First-principles data

Crystal  Space group  Case  Method  δIS (Sn, rel. to CaSnO3 or SnO2) [mm/s]  Sn quadrupole splitting [mm/s]  Main component Vzz of the EFG tensor at Sn [×10²¹ V/m²]  Asymmetry parameter η of the Sn EFG tensor
SnZn3Zr2  Fmmm  119Sn Mössbauer spectrum  r2SCAN  1.58  -0.42  5.01  0.04